DFT results

1. non-crystalline SiO₂ with 4.1 surface OH groups per square nanometer, reaction PhSH → SPh* + H* (by S-H scission, opening one of the surface's Si-O bonds; PhSH = benzenethiol), 1.45 nm² cell, gas at 10 Pa: transition-state theory on ωB97M-V//r2SCAN+rVV10 (remark: r2SCAN+rVV10 missed its lab check on sticking probabilities; one patch of a glass that a learned potential made; the product can fall back, so it assumes a further step that takes 1 s; the slab has a lower form; with estimated vibrations) log10 of the net rate per site in s⁻¹, ignoring competing reactions (150 °C) -15.7, log10 of the net rate per site in s⁻¹, ignoring competing reactions (250 °C) -15.6, log10 of the net rate per site in s⁻¹, ignoring competing reactions (350 °C) -15.6, log10 of the net rate per site in s⁻¹, ignoring competing reactions (450 °C) -15.5
2. bare Cu(111), reaction Ru(tmm)(CO)3 → Ru(CO)3* + tmm* (Ru(tmm)(CO)3 = tricarbonyl(trimethylenemethane)ruthenium) at a full inhibitor layer of aniline (bound by aniline → C6H6N* + ½ H2; 5.4 per nm²), less one molecule per cell,, 1.48 nm² cell, gas at 10 Pa: transition-state theory on optB88-vdW//r2SCAN+rVV10 (remark: not checked against measurements; the product can fall back, so it assumes a further step that takes 1 s; the top may be a constrained point on the way into the layer; with estimated vibrations) log10 of the net rate per site in s⁻¹, ignoring competing reactions (150 °C) -31.8, log10 of the net rate per site in s⁻¹, ignoring competing reactions (250 °C) -28.3, log10 of the net rate per site in s⁻¹, ignoring competing reactions (350 °C) -25.8
3. bare ruthenium(0001), reaction [C4H9S]* + Hf(NEtMe)4 → NEtMe* + [C4H9S]Hf(NEtMe)3 (Hf(NEtMe)4 = tetrakis(ethylmethylamido)hafnium) at a full inhibitor layer of butanethiol (bound by BuSH → C4H9S* + ½ H2; 5.7 per nm²), 1.57 nm² cell, gas at 10 Pa: transition-state theory on optB88-vdW//r2SCAN+rVV10 (remark: not checked against measurements; a surface atom is drawn up, over an unknown barrier; an inhibitor lifts off the surface, over an unknown barrier; from a constrained structure, not a true saddle; the final products' energy is unknown; with estimated vibrations) log10 of the net rate per site in s⁻¹, ignoring competing reactions (150 °C) -87.1, log10 of the net rate per site in s⁻¹, ignoring competing reactions (250 °C) -71.7, log10 of the net rate per site in s⁻¹, ignoring competing reactions (350 °C) -61.3
4. bare molybdenum(110), reaction Ta(NtBu)(NMe2)3 → Ta(NtBu)(NMe2)2* + NMe2* (Ta(NtBu)(NMe2)3 = (tert-butylimido)tris(dimethylamido)tantalum), 1.12 nm² cell, gas at 10 Pa: transition-state theory on rev-vdW-DF2//r2SCAN+rVV10 (remark: this method missed its lab check on sticking probabilities; the product can fall back, so it assumes a further step that takes 1 s) log10 of the net rate per site in s⁻¹, ignoring competing reactions (150 °C) 4.1, log10 of the net rate per site in s⁻¹, ignoring competing reactions (250 °C) 4.0, log10 of the net rate per site in s⁻¹, ignoring competing reactions (350 °C) 3.7, log10 of the net rate per site in s⁻¹, ignoring competing reactions (450 °C) 3.4
5. a-Si₃N₄ with an areal density of 4.3 per nm² for NH₂ and 4.3 per nm² for NH, reaction [CHO2]* + Hf(NMe2)4 → NMe2* + [CHO2]Hf(NMe2)3 (Hf(NMe2)4 = tetrakis(dimethylamido)hafnium) at a full inhibitor layer of HCOOH (bound by HCOOH + NH2* → CHO2* + NH3; 4.3 per nm²), less one molecule per cell,, 1.16 nm² cell, gas at 10 Pa: transition-state theory on ωB97M-V//r2SCAN+rVV10 (remark: not checked against measurements; an unconfirmed saddle; its edge-sharing tetrahedra may be unusually reactive; one patch of a glass that a learned potential made; the slab has a lower form; with estimated vibrations) log10 of the net rate per site in s⁻¹, ignoring competing reactions (150 °C) -2.5, log10 of the net rate per site in s⁻¹, ignoring competing reactions (250 °C) -3.2, log10 of the net rate per site in s⁻¹, ignoring competing reactions (350 °C) -3.6
6. hydroxylated m-ZrO₂(1̄11) with 4.5 bridging OH/nm², reaction [C5H7O2]* + Hf(NMe2)4 → NMe2* + [C5H7O2]Hf(NMe2)3* (Hf(NMe2)4 = tetrakis(dimethylamido)hafnium) at a full inhibitor layer of acetylacetone (enol) (bound by Hacac + OH* → C5H7O2* + H2O; 3.0 per nm²), 1.33 nm² cell, gas at 10 Pa: transition-state theory on rev-vdW-DF2//r2SCAN+rVV10 (remark: not checked against measurements; from a constrained structure, not a true saddle; the final products' energy is unknown; with estimated vibrations) log10 of the net rate per site in s⁻¹, ignoring competing reactions (150 °C) -53.7, log10 of the net rate per site in s⁻¹, ignoring competing reactions (250 °C) -45.0, log10 of the net rate per site in s⁻¹, ignoring competing reactions (350 °C) -39.1
7. Cu2O(100) with 5.6 bridging OH per nm² (a model of copper's native oxide), reaction butanal → butanal* (bound by its C and its O), 1.43 nm² cell, gas at 10 Pa: transition-state theory on r2SCAN+rVV10 (remark: this method missed its lab check on sticking probabilities; the product can fall back, so it assumes a further step that takes 1 s) log10 of the net rate per site in s⁻¹, ignoring competing reactions (150 °C) -4.5, log10 of the net rate per site in s⁻¹, ignoring competing reactions (250 °C) -6.4, log10 of the net rate per site in s⁻¹, ignoring competing reactions (350 °C) -7.7, log10 of the net rate per site in s⁻¹, ignoring competing reactions (450 °C) -8.6
8. non-crystalline Al₂O₃ with 7.2 surface OH groups per square nanometer, reaction [C2H2N3]* + Mo(CO)6 → [C2H2N3]Mo(CO)5* + CO at a full inhibitor layer of 1,2,4-triazole (bound by triazole + OH* → C2H2N3* + H2O; 2.7 per nm²), 1.11 nm² cell, gas at 10 Pa: transition-state theory on rev-vdW-DF2//r2SCAN+rVV10 (remark: not checked against measurements; an unconfirmed saddle; one patch of a glass that a learned potential made; the slab has a lower form; with estimated vibrations) log10 of the net rate per site in s⁻¹, ignoring competing reactions (150 °C) -12.3, log10 of the net rate per site in s⁻¹, ignoring competing reactions (250 °C) -9.9, log10 of the net rate per site in s⁻¹, ignoring competing reactions (350 °C) -8.3
9. bare tungsten(110), reaction HfCl4 → HfCl3* + Cl* at a full inhibitor layer of HCOOH (bound by HCOOH → CHO2* + ½ H2; 7.4 per nm²), 1.48 nm² cell, gas at 10 Pa: transition-state theory on optB88-vdW//r2SCAN+rVV10 (remark: not checked against measurements; the inhibitors move aside, over an unknown barrier; the product can fall back, so it assumes a further step that takes 1 s; with estimated vibrations) log10 of the net rate per site in s⁻¹, ignoring competing reactions (150 °C) -7.0, log10 of the net rate per site in s⁻¹, ignoring competing reactions (250 °C) -5.7, log10 of the net rate per site in s⁻¹, ignoring competing reactions (350 °C) -6.5
10. non-crystalline HfO₂ with 6.7 surface OH groups per square nanometer, reaction O-H* + HfCl4 → O-HfCl3* + HCl at a full inhibitor layer of butylphosphonic acid (bound by BuPO3H2 + OH* → PC4H10O3* + H2O; 3.3 per nm²), 1.19 nm² cell, gas at 10 Pa: transition-state theory on HSE06-D3(BJ)//r2SCAN+rVV10 (remark: not checked against measurements; one patch of a glass that a learned potential made; the top may be a constrained point on the way into the layer; with estimated vibrations) log10 of the net rate per site in s⁻¹, ignoring competing reactions (150 °C) 2.1, log10 of the net rate per site in s⁻¹, ignoring competing reactions (250 °C) 3.1, log10 of the net rate per site in s⁻¹, ignoring competing reactions (350 °C) 2.5
11. TiN(111) covered by a complete O layer continuing the N sublattice, with H on one third of the O atoms, reaction O-H* + HfCl4 → O-HfCl3* + HCl at a full inhibitor layer of trimethoxy(propyl)silane (bound by Si(nPr)(OMe)3 + H* → SiC5H13O2* + CH4O; 1.8 per nm²), less one molecule per cell,, 1.62 nm² cell, gas at 10 Pa: transition-state theory on optB88-vdW//r2SCAN+rVV10 (remark: not checked against measurements; with estimated vibrations) log10 of the net rate per site in s⁻¹, ignoring competing reactions (150 °C) 4.1, log10 of the net rate per site in s⁻¹, ignoring competing reactions (250 °C) 4.1, log10 of the net rate per site in s⁻¹, ignoring competing reactions (350 °C) 4.1